Simulation summary

With RPBE, we obtain for a single C adatom on Ag(110) (remark: the same calculation in r2SCAN+rVV10 missed its lab check on barriers; the adatom is metastable, as it's lower once it enters or rearranges the surface) a ΔE<sub>hop</sub>, easy direction of 0.185 eV. With RPBE, we obtain for a lone Bi ad-atom on Ni(100) (remark: the same calculation in r2SCAN+rVV10 missed its lab check on barriers) a ΔE<sub>hop</sub>, easy direction of 0.579 eV.